Calculated properties

1. TaW intermetallic [Cmmm], (010) surface plane, 13.9 Å thick: EAM (force field) surface energy 2.26 J/m2
2. MnP-type NiSi(001) surface [Pnma], 5.6 Å thick: DFT-LDA (remark: doubtful: it includes the strain energy of another functional's geometry) surface energy 2.12 J/m2
3. ScTaC2 [R-3m], (11-20) surface, 4.8 Å film: DFT (PBEsol) (remark: doubtful: it includes the strain energy of another functional's geometry) surface energy 3.71 J/m2
4. scandium indium aluminum nitride (Sc3InAlN5) [I4mm], (110) surface plane, 8.9 Å thick: DFT-LDA (remark: doubtful: it includes the strain energy of another functional's geometry) surface energy 1.21 J/m2
5. barium iron sulfide (BaFe2S4) [I4/m], (100) surface plane, 7.3 Å thick: DFT-LDA (remark: doubtful) surface energy 0.43 J/m2
6. half-Heusler ZrNiSn(110) surface, 6.4 Å thick: DFT (PBEsol) surface energy 2.08 J/m2
7. LuTaO4 [P2/c], (001) surface, 10.5 Å film: DFT (PBE) surface energy 1.28 J/m2
8. GeSi3O8(010) surface [Cmmm], 9.1 Å thick: PBEsol+D3(BJ) surface energy 1.90 J/m2
9. nickeline (NiAs), (11-20) surface plane, 7.2 Å thick: DFT-LDA (remark: doubtful: it includes the strain energy of another functional's geometry) surface energy 1.27 J/m2
10. fcc Ni(111) surface, 10.2 Å thick: WC surface energy 2.24 J/m2; vs experimental value: Ni (Fm-3m): mean surface energy 1.73 J/m²
11. hcp Ag [P63/mmc], (11-20) surface, 8.8 Å film: rev-vdW-DF2 (remark: doubtful: it includes the strain energy of another functional's geometry) surface energy 1.12 J/m2; vs experimental value: Ag (Fm-3m): mean surface energy 1.14 J/m²
12. MgZnO2 [C2/m], (010) surface, 6.1 Å film: rigid-ion Morse (force field) surface energy 1.96 J/m2